First-principles data

Q: What does GGA-PBEsol give for LiNiN (P-6m2)?
A: The volume is 12 Å³/atom.

Task: estimate the r²SCAN result for monoclinic BaEu₂(BO₃)₂ (Cm).
Answer: volume 14 Å³/atom